Simulation summary

Within GGA-PBEsol, ScPd6Sb (P4/mmm) is found to have a calculated band gap of 0.00 eV.
Within r2SCAN+D3(BJ), an ultrathin sheet of Te2As2S (#2) (1 layer thick) is found to have a calculated band gap of 0.48 eV.
Sr incorporated on the Ca sublattice in RhLa2CaBa (#10) (1/6 substitution) was studied in HSE, where its substitutional energy equals 0.23 eV.
Sn substituting for Nb in KNaLaNbO5 (P4/nmm) (1 in 4) was studied in MS1 (remark: doubtful: it includes the strain energy of another functional's geometry), where its substitutional energy equals 7.10 eV.
Ba incorporated on the Sr sublattice in CaSrGe (#157) (1/9 substitution) was studied in HSE, where its substitutional energy equals 0.07 eV.
Within PET-MAD-S 1.6 (machine-learned potential), NbMoPd4 (Pmmm) is found to have a minimum optical phonon frequency ω_min at the Γ point (imaginary modes negative) of 80.29 cm⁻¹.
Within r2SCAN+rVV10, the (001) surface of Zr4Al (I4/m) (6.4 Å film) is found to have a workfunction of 3.69 eV.
Ir substituting for Co (site 2 of 3) in Ti6MoCo5 (C2/m) (1 in 15) was studied in r2SCAN+rVV10, where its spin polarization near EF equals 55.29 % and its maximum spin magnetic moment on a single atom equals 1.367 μ_B.